Simulation summary

When phi-In2Ag is calculated with PBEsol (remark: not checked against measurements), the product ρλ of resistivity and mean free path (constant mean free path, along a) is 9.26 ×10⁻¹⁶ Ω m², the product ρλ of resistivity and mean free path (constant mean free path, along c) is 9.53 ×10⁻¹⁶ Ω m² and the product ρλ of resistivity and mean free path (constant mean free path, averaged over directions) is 9.35 ×10⁻¹⁶ Ω m².
We ran LAK on γ-BeCu (r2SCAN-relaxed structure) and found that its product ρλ of resistivity and mean free path (constant mean free path) is 6.35 ×10⁻¹⁶ Ω m².
When Tl3Ca in Pm-3m (r2SCAN-relaxed structure) is calculated with PBEsol, the product ρλ of resistivity and mean free path (constant mean free path) is 9.77 ×10⁻¹⁶ Ω m².
When In2AuNa in Cmcm (r2SCAN-optimized geometry with lattice parameters a < c < b) is calculated with r²SCAN, the product ρλ of resistivity and mean free path (constant mean free path, along a) is 15.7 ×10⁻¹⁶ Ω m², the product ρλ of resistivity and mean free path (constant mean free path, along b) is 26.8 ×10⁻¹⁶ Ω m², the product ρλ of resistivity and mean free path (constant mean free path, along c) is 15.4 ×10⁻¹⁶ Ω m² and the product ρλ of resistivity and mean free path (constant mean free path, from the conductivity's mean over directions) is 18.1 ×10⁻¹⁶ Ω m².
When D022 VAl3 in I4/mmm (tetragonal D0_22-ordered, space group I4/mmm (No. 139)) is calculated with r²SCAN (remark: not checked against measurements), the product ρλ of resistivity and mean free path (constant mean free path, along a) is 113 ×10⁻¹⁶ Ω m², the product ρλ of resistivity and mean free path (constant mean free path, along c) is 64.4 ×10⁻¹⁶ Ω m² and the product ρλ of resistivity and mean free path (constant mean free path, averaged over directions) is 90.2 ×10⁻¹⁶ Ω m².
When MoAl5 in R-3c is calculated with LAK (remark: not checked against measurements), the product ρλ of resistivity and mean free path (constant mean free path, along a) is 22.4 ×10⁻¹⁶ Ω m², the product ρλ of resistivity and mean free path (constant mean free path, along c) is 20.0 ×10⁻¹⁶ Ω m² and the product ρλ of resistivity and mean free path (constant mean free path, averaged over directions) is 21.5 ×10⁻¹⁶ Ω m².
We ran r2SCAN+SOC on Rh2KP2 in I4/mmm (r2SCAN-relaxed structure) and found that its product ρλ of resistivity and mean free path (constant mean free path, along a) is 16.6 ×10⁻¹⁶ Ω m², its product ρλ of resistivity and mean free path (constant mean free path, along c) is 346 ×10⁻¹⁶ Ω m² and its product ρλ of resistivity and mean free path (constant mean free path, from the conductivity's mean over directions) is 24.3 ×10⁻¹⁶ Ω m².
We ran r2SCAN+SOC on La4C2Br5 in Immm (r2SCAN-relaxed structure, a < b < c) (remark: without dispersion, so weakly bound layers or chains may lie too far apart) and found that its product ρλ of resistivity and mean free path (constant mean free path, along a) is 27.0 ×10⁻¹⁶ Ω m², its product ρλ of resistivity and mean free path (constant mean free path, along b) is 265 ×10⁻¹⁶ Ω m², its product ρλ of resistivity and mean free path (constant mean free path, along c) is 2790 ×10⁻¹⁶ Ω m² and its product ρλ of resistivity and mean free path (constant mean free path, from the conductivity's mean over directions) is 73.0 ×10⁻¹⁶ Ω m².
When tetragonal Mo2B (r2SCAN-relaxed structure) is calculated with r2SCAN+SOC (remark: the lattice has imaginary phonons at 295 K in one or more functionals), the product ρλ of resistivity and mean free path (constant mean free path, along a) is 8.93 ×10⁻¹⁶ Ω m², the product ρλ of resistivity and mean free path (constant mean free path, along c) is 6.76 ×10⁻¹⁶ Ω m² and the product ρλ of resistivity and mean free path (constant mean free path, from the conductivity's mean over directions) is 8.06 ×10⁻¹⁶ Ω m².
When β-LiAl in Fd-3m (r2SCAN structure) is calculated with PBEsol, the product ρλ of resistivity and mean free path (constant mean free path) is 30.8 ×10⁻¹⁶ Ω m².
We ran PBEsol on CdPt2Ca2 in Immm (r2SCAN-relaxed structure, a < b < c) and found that its product ρλ of resistivity and mean free path (constant mean free path, along a) is 11.5 ×10⁻¹⁶ Ω m², its product ρλ of resistivity and mean free path (constant mean free path, along b) is 14.0 ×10⁻¹⁶ Ω m², its product ρλ of resistivity and mean free path (constant mean free path, along c) is 21.0 ×10⁻¹⁶ Ω m² and its product ρλ of resistivity and mean free path (constant mean free path, from the conductivity's mean over directions) is 14.6 ×10⁻¹⁶ Ω m².
When Ga4YLi in P-6m2 (r2SCAN-relaxed structure) is calculated with r2SCAN+SOC, the product ρλ of resistivity and mean free path (constant mean free path, along a) is 86.7 ×10⁻¹⁶ Ω m², the product ρλ of resistivity and mean free path (constant mean free path, along c) is 113 ×10⁻¹⁶ Ω m² and the product ρλ of resistivity and mean free path (constant mean free path, from the conductivity's mean over directions) is 94.1 ×10⁻¹⁶ Ω m².
When θ-TaN in P-6m2 (r2SCAN structure) is calculated with LAK (remark: its Fermi surface is small, so slight doping could change this greatly), the product ρλ of resistivity and mean free path (constant mean free path, along a) is 241 ×10⁻¹⁶ Ω m², the product ρλ of resistivity and mean free path (constant mean free path, along c) is 515 ×10⁻¹⁶ Ω m² and the product ρλ of resistivity and mean free path (constant mean free path, from the conductivity's mean over directions) is 293 ×10⁻¹⁶ Ω m².
When D019 MoRh3 in P63/mmc (r2SCAN structure) is calculated with LAK, the product ρλ of resistivity and mean free path (constant mean free path, along a) is 9.86 ×10⁻¹⁶ Ω m², the product ρλ of resistivity and mean free path (constant mean free path, along c) is 7.63 ×10⁻¹⁶ Ω m² and the product ρλ of resistivity and mean free path (constant mean free path, from the conductivity's mean over directions) is 8.98 ×10⁻¹⁶ Ω m².
We ran r²SCAN on Pt2Ca in P63/mmc (r2SCAN-relaxed structure) and found that its product ρλ of resistivity and mean free path (constant mean free path, along a) is 20.0 ×10⁻¹⁶ Ω m², its product ρλ of resistivity and mean free path (constant mean free path, along c) is 23.8 ×10⁻¹⁶ Ω m² and its product ρλ of resistivity and mean free path (constant mean free path, from the conductivity's mean over directions) is 21.1 ×10⁻¹⁶ Ω m².
When InPd2Y2 in P4/mbm (r2SCAN-relaxed structure) is calculated with r²SCAN, the product ρλ of resistivity and mean free path (constant mean free path, along a) is 22.4 ×10⁻¹⁶ Ω m², the product ρλ of resistivity and mean free path (constant mean free path, along c) is 14.8 ×10⁻¹⁶ Ω m² and the product ρλ of resistivity and mean free path (constant mean free path, from the conductivity's mean over directions) is 19.1 ×10⁻¹⁶ Ω m².
When BaCuN in C2/c (r2SCAN structure, axes b < c < a) is calculated with r2SCAN+SOC (remark: its Fermi surface is small, so slight doping could change this greatly; it has a gap, or nearly one, in some functional, so may be no metal), the product ρλ of resistivity and mean free path (constant mean free path, from the conductivity's mean over directions) is 1220 ×10⁻¹⁶ Ω m².
When PbCaLi in P-6m2 (r2SCAN-relaxed structure) is calculated with LAK, the product ρλ of resistivity and mean free path (constant mean free path, along a) is 32.6 ×10⁻¹⁶ Ω m², the product ρλ of resistivity and mean free path (constant mean free path, along c) is 42.1 ×10⁻¹⁶ Ω m² and the product ρλ of resistivity and mean free path (constant mean free path, from the conductivity's mean over directions) is 35.2 ×10⁻¹⁶ Ω m².
We ran r²SCAN on MgRuSn4 in I4/mcm (r2SCAN structure) and found that its product ρλ of resistivity and mean free path (constant mean free path, along a) is 74.7 ×10⁻¹⁶ Ω m², its product ρλ of resistivity and mean free path (constant mean free path, along c) is 24.1 ×10⁻¹⁶ Ω m² and its product ρλ of resistivity and mean free path (constant mean free path, from the conductivity's mean over directions) is 44.0 ×10⁻¹⁶ Ω m².
When CdSr in Pm-3m (r2SCAN-relaxed structure) is calculated with LAK, the product ρλ of resistivity and mean free path (constant mean free path) is 13.6 ×10⁻¹⁶ Ω m².
When Cu2LiSi in Fm-3m (r2SCAN-relaxed structure) is calculated with PBEsol, the product ρλ of resistivity and mean free path (constant mean free path) is 9.07 ×10⁻¹⁶ Ω m².
When La4As3 in I-43d (r2SCAN-relaxed structure) is calculated with HSE06 (remark: without dispersion, so weakly bound layers or chains may lie too far apart), the product ρλ of resistivity and mean free path (constant mean free path) is 22.9 ×10⁻¹⁶ Ω m².
When Zr5AgIn3 in P63/mcm (r2SCAN structure) is calculated with LAK, the product ρλ of resistivity and mean free path (constant mean free path, along a) is 32.3 ×10⁻¹⁶ Ω m², the product ρλ of resistivity and mean free path (constant mean free path, along c) is 9.79 ×10⁻¹⁶ Ω m² and the product ρλ of resistivity and mean free path (constant mean free path, from the conductivity's mean over directions) is 18.3 ×10⁻¹⁶ Ω m².
When Ca3Au in Pnma (r2SCAN structure, axes c < a < b) is calculated with PBEsol, the product ρλ of resistivity and mean free path (constant mean free path, along a) is 28.3 ×10⁻¹⁶ Ω m², the product ρλ of resistivity and mean free path (constant mean free path, along b) is 19.7 ×10⁻¹⁶ Ω m², the product ρλ of resistivity and mean free path (constant mean free path, along c) is 24.6 ×10⁻¹⁶ Ω m² and the product ρλ of resistivity and mean free path (constant mean free path, from the conductivity's mean over directions) is 23.7 ×10⁻¹⁶ Ω m².